Computed values

MACE-MPA-0 (machine-learned potential) predicts that monoclinic SnGe3Si2N8 (space group Pm) has a bulk modulus B of 169 GPa.
SevenNet-l3i5+D3(BJ) (machine-learned potential) gives rhombohedral GaIn2ScO6 (space group R3) a bulk modulus B of 171 GPa.
SevenNet-0 (machine-learned potential) gives trigonal Ni2Pt2CoSi4 (space group P3m1) a bulk modulus B of 184 GPa.
SevenNet-l3i5 (machine-learned potential) gives tetragonal Mn2TmB2C (space group I4/mmm) (remark: doubtful: it relaxed to a cell whose proportions differ from the given one's by over 8%) a bulk modulus B of 173 GPa.
WC gives copper (Cu) (remark: doubtful) a bulk modulus B of 179 GPa. Experiment gives it a bulk modulus of 137 GPa (fcc).
MACE-MPA-0 (machine-learned potential) gives tetragonal GaInMn6N2 (space group P4/mmm) a bulk modulus B of 127 GPa.
MACE-MPA-0 (machine-learned potential) gives trigonal CdHg2Te3 (space group P3m1) (on the lattice of Hg2ZnTe3) a bulk modulus B of 47 GPa.
SevenNet-l3i5 (machine-learned potential) predicts that trigonal Al3RhNi (space group P3m1) has a bulk modulus B of 151 GPa.
PBE gives tetragonal AgLiCl2 (space group P4/mmm) a bulk modulus B of 37 GPa.
SevenNet-l3i5 (machine-learned potential) predicts that tetragonal Ni3Pt3PdMn (space group P4mm) has a bulk modulus B of 137 GPa.
LDA gives Hg5S3Se2 (space group I-4m2) a bulk modulus B of 62 GPa.
PBE predicts that LaTi2S4I (space group P4/mmm) has a bulk modulus B of 56 GPa.